DFT results

[r²SCAN] trigonal SnTiHfO6 (P312, #149), at p = 1.5 GPa: theoretical bandgap energy = 2.59 eV